{"compound": "Y4NiCu3Si4", "space_group": "P-6m2", "method": "DFT-r2SCAN", "atomic volume [Å^3/atom]": 18.5}